Simulation summary

Task: estimate the rev-vdW-DF2 result for the CHC(ads) layer on Mo2N(001) (β phase, Mo/N-term.) (1.08 nm² cell) (remark: not checked against measurements).
Answer: mean formation energy per adsorbate (9.3 per nm², against CH4(g) and H2(g)) 3.04 eV

Task: estimate the a collision-limit estimate on r2SCAN-D4//PBE0-D3(BJ) result for the gas-phase reaction TaF3(OH)2 → TaF2(OH)2 + F (remark: not checked against measurements).
Answer: log10 of an upper bound on the high-pressure rate constant in s⁻¹ (200 °C) -47.9, log10 of an upper bound on the high-pressure rate constant in s⁻¹ (300 °C) -36.5 and log10 of an upper bound on the high-pressure rate constant in s⁻¹ (400 °C) -28.5

Task: estimate the transition-state theory on HSE06-D3(BJ)//r2SCAN+rVV10 result for the reaction Si (adatom) + In (top layer) → Si (top layer) + In (adatom) (an adatom's exchange into the top layer) on clean InAs (110) (1.57 nm² cell) (remark: not checked against measurements).
Answer: log10 of the rate constant of crossing the barrier in s⁻¹ (400 °C) 8.9, log10 of the rate constant of crossing the barrier in s⁻¹ (550 °C) 9.6 and log10 of the rate constant of crossing the barrier in s⁻¹ (700 °C) 10.0

Task: estimate the transition-state theory on RPBE//r2SCAN+rVV10 result for the reaction SiH2Cl2(g) → SiHCl2* + H* (dissociative adsorption) at the two atoms of one dimer (bare Ge and bare Ge) on 2×1-reconstructed Si(001), otherwise H-terminated (2.36 nm² cell) (remark: r2SCAN+rVV10 missed its lab check on barriers).
Answer: log10 of the rate of crossing the barrier in s⁻¹ (from the gas at 1 Torr, per free site, 400 °C) -4.6, log10 of the rate of crossing the barrier in s⁻¹ (from the gas at 1 Torr, per free site, 600 °C) -3.2, log10 of the rate of crossing the barrier in s⁻¹ (from the gas at 1 Torr, per free site, 800 °C) -2.3 and log10 of the rate of crossing the barrier in s⁻¹ (from the gas at 1 Torr, per free site, 1000 °C) -1.6

Q: What does DFT (r2SCAN) give for diffusion of interstitial silver in Nb2N in P-31m?
A: The Bader charge of Ag (at the transition state) is -0.70 e, the magnetic moment of Ag (at the transition state) is 0.0 μB, the relaxation volume (at the transition state) is 18.4 Å³, the shortest Ag-Nb distance (at the transition state) is 2.33 Å and the shortest Ag-N distance (at the transition state) is 2.74 Å.

Q: What does harmonic transition-state theory on r2SCAN+rVV10//rev-vdW-DF2 give for the reaction SiBr* → Br* + Si* on Si/Ti-terminated C54-TiSi2(131) (axes a < b < c) (remark: the same calculation in rev-vdW-DF2 missed its lab check on barriers)?
A: The log10 of the forward rate constant in s⁻¹ (200 °C) is 10.9, the log10 of the forward rate constant in s⁻¹ (300 °C) is 11.2, the log10 of the forward rate constant in s⁻¹ (400 °C) is 11.5 and the log10 of the backward rate constant in s⁻¹ (300 °C, per site at unit coverages) is -2.4.

Task: estimate the rev-vdW-DF2//r2SCAN+rVV10 result for SiMe2(NMe2)2 adsorbed on hydroxylated wurtzite ZnO(10-10), with 3.0 terminal OH, 3.0 bridging OH and 3.0 H2O per nm² (coverage 0.75 per nm², intact) (remark: not checked against measurements).
Answer: adsorption energy (negative if bound) -0.68 eV

Task: estimate the ωB97M-V//ωB97X-D3(BJ) result for the gas-phase dissociation CrOCl2 → CrCl2 + O (remark: not checked against measurements; unsure, as CCSD(T) disagrees).
Answer: bond dissociation energy at 0 K 4.38 eV